First-principles data

Crystal; Case; Functional; Remark; Lower principal in-plane strain from the bulk's lattice (positive if tensile) [%]; Higher principal in-plane strain from the bulk's lattice (positive if tensile) [%]; Energy gained by relaxing the in-plane lattice [meV per cation]
a free-standing (110) film of 4 cation layers cut from tetragonal (P42/nmc) HfO2; indexed on a 3.6 × 3.6 × 5.2 Å cell, in-plane lattice relaxed, with areas as cut, bare, held to its symmetry; r²SCAN+rVV10; "not checked against measurements; keeps its phase only while its symmetry is held"; -2.39; -1.55; 36.0
m-Hf0.5Zr0.5O2 (001) slab in vacuum (P21/c, 8 cation layers); Hf/Zr alternating plane by plane, lateral cell relaxed, areas of the unrelaxed cut, unpassivated; r²SCAN+rVV10; not checked against measurements; -3.23; 1.34; 31.5
free-standing ZrO2 slab (parent phase: polar orthorhombic Pca21, orientation: (001), cation layers: 4); polar c axis, in-plane lattice parameters relaxed, as-cut surface areas, clean surfaces, faces labeled by the as-cut polarization; r²SCAN+rVV10; "not checked against measurements; the film left that phase as it relaxed, and what it became depends on the search"; -8.17; 6.89; 237.0